r2SCAN shifted to the HSE06 gap run on RuSrO4Cl (P-1) finished: n(0) = 2.07, electronic contribution to the dielectric constant = 4.28, RI at 589 nm = 1.91, birefringence Δn at long wavelengths = 0.163, optical birefringence at 589 nm = 0.471, direct-transition absorption onset at α = 1 × 10⁴ cm⁻¹ = 1.64 eV
r2SCAN+rVV10 shifted to the HSE06 gap run on Ta2FeS6 (Cm) finished: n(0) = 3.31, electronic contribution to the dielectric constant = 11.0, RI at 589 nm = 4.24, birefringence Δn at long wavelengths = 0.626, optical birefringence at 589 nm = 1.362, direct-transition absorption onset at α = 1 × 10⁴ cm⁻¹ = 2.16 eV
r2SCAN+rVV10 shifted to the HSE06 gap run on Cs3Ho3US8 (R-3m) finished: n(0) = 2.06, electronic contribution to the dielectric constant = 4.26, RI at 589 nm = 2.14, birefringence Δn at long wavelengths = 0.103, optical birefringence at 589 nm = 0.135, direct-transition absorption onset at α = 1 × 10⁴ cm⁻¹ = 2.63 eV
r2SCAN+rVV10 shifted to the HSE06 gap run on Rb2MoS3 (P-1) finished: n(0) = 2.25, electronic contribution to the dielectric constant = 5.07, RI at 589 nm = 2.39, birefringence Δn at long wavelengths = 0.302, optical birefringence at 589 nm = 1.034, direct-transition absorption onset at α = 1 × 10⁴ cm⁻¹ = 1.46 eV
r2SCAN shifted to the HSE06 gap run on Sr3CoC3N3 (P6_3/m) finished: n(0) = 2.53, electronic contribution to the dielectric constant = 6.38, RI at 589 nm = 3.11, birefringence Δn at long wavelengths = 0.528, optical birefringence at 589 nm = 0.962, direct-transition absorption onset at α = 1 × 10⁴ cm⁻¹ = 2.29 eV
r2SCAN+rVV10 shifted to the HSE06 gap run on C4H3Cl2NS (P2_1/c) finished: n(0) = 1.83, electronic contribution to the dielectric constant = 3.34, RI at 589 nm = 1.88, birefringence Δn at long wavelengths = 0.372, optical birefringence at 589 nm = 0.426, Abbe coefficient = 24
r2SCAN+rVV10 shifted to the HSE06 gap run on Bi3RbS5 (Pnma) finished: n(0) = 3.04, electronic contribution to the dielectric constant = 9.23, RI at 589 nm = 3.57, birefringence Δn at long wavelengths = 0.154, optical birefringence at 589 nm = 0.139, direct-transition absorption onset at α = 1 × 10⁴ cm⁻¹ = 2.21 eV
r2SCAN+rVV10 shifted to the HSE06 gap run on InLa2NaSe4 (P2/m) finished: n(0) = 2.64, electronic contribution to the dielectric constant = 6.98, RI at 589 nm = 3.01, birefringence Δn at long wavelengths = 0.042, optical birefringence at 589 nm = 0.019, direct-transition absorption onset at α = 1 × 10⁴ cm⁻¹ = 2.09 eV
r2SCAN+rVV10 shifted to the HSE06 gap run on C18H22I2N2O7 (C2) finished: n(0) = 1.76, electronic contribution to the dielectric constant = 3.09, RI at 589 nm = 1.80, birefringence Δn at long wavelengths = 0.106, optical birefringence at 589 nm = 0.120, Abbe coefficient = 26
r2SCAN shifted to the HSE06 gap run on RbSr4B3O9 (Ama2) finished: n(0) = 1.70, electronic contribution to the dielectric constant = 2.90, RI at 589 nm = 1.72, birefringence Δn at long wavelengths = 0.025, optical birefringence at 589 nm = 0.027, Abbe coefficient = 63
r2SCAN+rVV10 shifted to the HSE06 gap run on Tb5C2Br9 (P2_1/c) finished: n(0) = 2.22, electronic contribution to the dielectric constant = 4.94, RI at 589 nm = 2.30, birefringence Δn at long wavelengths = 0.082, optical birefringence at 589 nm = 0.093, direct-transition absorption onset at α = 1 × 10⁴ cm⁻¹ = 1.73 eV
r2SCAN shifted to the HSE06 gap run on CuSr2F6 (Pba2) finished: n(0) = 1.45, electronic contribution to the dielectric constant = 2.10, RI at 589 nm = 1.45, birefringence Δn at long wavelengths = 0.016, optical birefringence at 589 nm = 0.017, Abbe coefficient = 92
r2SCAN shifted to the HSE06 gap run on 2H-CuGaO2 (P63/mmc) finished: n(0) = 2.13, electronic contribution to the dielectric constant = 4.55, RI at 589 nm = 2.21, birefringence Δn at long wavelengths = 0.223, optical birefringence at 589 nm = 0.274, direct-transition absorption onset at α = 1 × 10⁴ cm⁻¹ = 4.35 eV
r2SCAN shifted to the HSE06 gap + SOC run on Na4USe5 (I4/m) finished: n(0) = 2.64, electronic contribution to the dielectric constant = 6.95, RI at 589 nm = 2.73, birefringence Δn at long wavelengths = 0.117, optical birefringence at 589 nm = 1.279, direct-transition absorption onset at α = 1 × 10⁴ cm⁻¹ = 1.48 eV
r2SCAN+rVV10 shifted to the HSE06 gap run on PrH2Br (R-3m) finished: n(0) = 2.24, electronic contribution to the dielectric constant = 5.02, RI at 589 nm = 2.40, birefringence Δn at long wavelengths = 0.162, optical birefringence at 589 nm = 0.263, direct-transition absorption onset at α = 1 × 10⁴ cm⁻¹ = 2.74 eV
r2SCAN shifted to the HSE06 gap run on AgCuF6 (R-3) finished: n(0) = 2.25, electronic contribution to the dielectric constant = 5.05, RI at 589 nm = 2.53, birefringence Δn at long wavelengths = 0.086, optical birefringence at 589 nm = 0.118, direct-transition absorption onset at α = 1 × 10⁴ cm⁻¹ = 3.11 eV
r2SCAN+U shifted to the HSE06 gap run on chromia (R-3c) finished: n(0) = 2.26, electronic contribution to the dielectric constant = 5.11, RI at 589 nm = 2.33, birefringence Δn at long wavelengths = 0.029, optical birefringence at 589 nm = 0.036, Abbe coefficient = 25; vs experimental value: refractive index 2.5 (eskolaite, approximate value), electronic permittivity 6.5 (square of refractive index)
r2SCAN+rVV10 shifted to the HSE06 gap run on AlYSe3 (Pm) finished: n(0) = 2.27, electronic contribution to the dielectric constant = 5.17, RI at 589 nm = 2.43, birefringence Δn at long wavelengths = 0.124, optical birefringence at 589 nm = 0.212, direct-transition absorption onset at α = 1 × 10⁴ cm⁻¹ = 2.51 eV
r2SCAN+U shifted to the HSE06 gap run on RbFeS2O8 (C2/m) finished: n(0) = 1.67, electronic contribution to the dielectric constant = 2.78, RI at 589 nm = 1.71, birefringence Δn at long wavelengths = 0.011, optical birefringence at 589 nm = 0.020, Abbe coefficient = 20
r2SCAN+rVV10 shifted to the HSE06 gap run on NbAg2CsBr8 (P-1) finished: n(0) = 2.44, electronic contribution to the dielectric constant = 5.94, RI at 589 nm = 2.35, birefringence Δn at long wavelengths = 0.438, optical birefringence at 589 nm = 0.340, direct-transition absorption onset at α = 1 × 10⁴ cm⁻¹ = 0.78 eV
r2SCAN shifted to the HSE06 gap run on HgRb2F6 (Fm-3m) finished: n(0) = 1.73, electronic contribution to the dielectric constant = 2.99, RI at 589 nm = 1.85, direct-transition absorption onset at α = 1 × 10⁴ cm⁻¹ = 2.52 eV, theoretical onset energy in excess of the band gap Eg = 0.10 eV, direct-transition absorption onset at α = 10 × 10⁴ cm⁻¹ = 2.72 eV
r2SCAN+U shifted to the HSE06 gap run on MnRbPO4 (P2_1) finished: n(0) = 1.59, electronic contribution to the dielectric constant = 2.53, RI at 589 nm = 1.61, birefringence Δn at long wavelengths = 0.009, optical birefringence at 589 nm = 0.010, Abbe coefficient = 62
r2SCAN+rVV10 shifted to the HSE06 gap run on InRb3Br6 (P2_1/c) finished: n(0) = 1.73, electronic contribution to the dielectric constant = 3.00, RI at 589 nm = 1.77, birefringence Δn at long wavelengths = 0.005, optical birefringence at 589 nm = 0.005, Abbe coefficient = 28
r2SCAN+rVV10 shifted to the HSE06 gap run on calcium iodide (P-3m1) finished: n(0) = 1.94, electronic contribution to the dielectric constant = 3.77, RI at 589 nm = 2.00, birefringence Δn at long wavelengths = 0.019, optical birefringence at 589 nm = 0.022, Abbe coefficient = 24; vs experimental value: refractive index 1.8 (at 410 nm)